Simulation summary

With r²SCAN, we obtain for a neutral Zn vacancy in CaZn4Al2 (space group I4/mmm, tetragonal) (28-atom simulation cell) an average nearest-neighbor outward relaxation at the defect site of -0.044 Å and a largest displacement magnitude among host-lattice atoms of 0.275 Å.
With LDA, we obtain for Ag substituting for Cu (next to 8 Cu and 4 Rh) in RhNiCu6 (space group P4/mmm, tetragonal) (1 in every 24 substituted) (remark: doubtful: it includes the strain energy of another functional's geometry) a substitution energy of 0.7 eV.
Calculations on ordered Ta0.25Nb0.75O2 (space group Immm, orthorhombic) with GGA-PBEsol (remark: without LO-TO splitting) yield a highest Γ-point phonon frequency of 685 cm-1.
With r²SCAN, we obtain for a neutral C vacancy (next to 3 Cr and 3 Ti) in Ti2V2CrC5 (space group R3m, rhombohedral) (40-atom simulation cell) a DOS near EF (about ±0.4 eV) of 0.442 states/eV per atom, a near-EF spin polarization of 16.34 %, a total magnetic moment per cell of 7.574 Bohr magnetons and a maximum spin magnetic moment on a single atom of 1.886 Bohr magnetons.
With AM05, we obtain for a neutral Cu vacancy (site 2 of 3) in AuCu6Sn5 (space group P-6m2, hexagonal) (36-atom simulation cell) a DOS near EF (about ±0.4 eV) of 0.371 states/eV per atom.
With HSE, we obtain for a neutral Mo vacancy in TaMo2CN2 (space group P-6m2, hexagonal) (relative to the pure elements, supercell of 24 atoms) (remark: doubtful: it includes the strain energy of another functional's geometry) a formation energy E_f of 3.8 eV.
With GGA-PBEsol, we obtain for Br substituting for C (5-fold site) in rhombohedral Al4C3 (1 in every 27 substituted) a substitution energy of 4.7 eV.
With r²SCAN, we obtain for a (100)-oriented ordered GaAs0.8Sb0.2 surface (space group I-4, tetragonal) (4.5 Å thick film) a calculated bandgap energy of 0.0 eV.
Calculations on Ga2Si2O7 (space group P21/c, monoclinic) with BEEF-vdW (remark: doubtful: it includes the strain energy of another functional's geometry) yield a heat of formation of -2.4 eV/atom.
With GGA-PBEsol, we obtain for Al5GaNP3As2 (space group Pm, monoclinic) (remark: doubtful: the gap is so narrow that the bands may be crossed or inverted) a calculated bandgap energy of 0.1 eV.
With HSE, we obtain for Ti substituting for Sc in Sc2SbBi (space group P63/mmc) (1 in 16) (remark: doubtful: a missing or small moment may come from starting with too little spin, or none) a DOS near EF (about ±0.4 eV) of 0.251 states/eV per atom.
Calculations on a neutral Ni vacancy in HfNiP (space group Pnma) (24-atom cell) with GGA-PBEsol yield a DOS near EF (about ±0.4 eV) of 0.472 states/eV per atom.
With HISS, we obtain for a (10-11)-oriented quartz-type GeO2 surface (10.3 Å thick film) (remark: doubtful: it includes the strain energy of another functional's geometry) a surface energy σ of 1.6 J/m^2.
With MS-B86bl, we obtain for Pb substituting for Sb in PdSbF6 (space group Fm-3m, cubic) (1 in every 4 substituted) a DOS near EF (about ±0.4 eV) of 0.259 states/eV per atom.
Calculations on Th4N2Bi2SO (space group C222) with HSE yield a calculated bandgap energy of 0.6 eV.
Calculations on a (010)-oriented K2PdF3Br surface (space group Amm2, orthorhombic) (9.9 Å thick film) with GAM (remark: doubtful: it includes the strain energy of another functional's geometry) yield a surface energy σ of 0.3 J/m^2.
With GGA-PBEsol, we obtain for Ca2SiTe3Se (space group Amm2) a mean atomic volume of 31 Å^3/atom.
With GGA-PBEsol, we obtain for a (001)-oriented V4Pd5 surface (space group I4/mmm, tetragonal) (7.4 Å thick film) a surface energy σ of 2.2 J/m^2.
With r²SCAN, we obtain for Nb2Cr6Sn (space group Immm, orthorhombic) an avg. distance from Cr to its 14 NNs of 2.781 Å.
With GGA-PBEsol, we obtain for AgZnAsO4 (space group I-4) a C33 of 42.07 GPa, a C44 of 20.68 GPa, a ν_VRH of 0.351, a polycrystalline longitudinal sound velocity of 3.667 km s⁻¹, a polycrystalline shear wave velocity of 1.757 km s⁻¹ and a Debye temperature ΘD from the average sound velocity of 241.2 K.
Calculations on Bi substituting for Mo (3-fold site) in HfMoCN (space group P31m, trigonal) (1 in every 9 substituted) with PET-OMAD-S (machine-learned potential) yield a substitution energy of 3.0 eV.
With HSE, we obtain for the (10-11) surface of Y4Pd2Ag (space group R-3m) (4.2 Å film) (remark: doubtful: it includes the strain energy of another functional's geometry) a surface energy σ of 1.0 J/m^2.
With r²SCAN, we obtain for the (110) surface of Pd2AgSb (space group Fm-3m) (9.1 Å film) a mean distance to the closest neighbouring atom of 2.736 Å, a separation of the film's two opposite outermost atomic planes of 7.240 Å and a minimum interatomic distance of 2.696 Å.
Calculations on a (10-10)-oriented Rh2Pd7 surface (space group P-31m, trigonal) (4.1 Å thick film) with r²SCAN yield a mean distance to the closest neighbouring atom of 2.603 Å, a separation of the film's two opposite outermost atomic planes of 2.663 Å and a minimum interatomic distance of 2.379 Å.